Computed values

IrCo4 (C2/m); SOGGA (remark: doubtful: it includes the strain energy of another functional's geometry); heat of formation: 0.06 eV per atom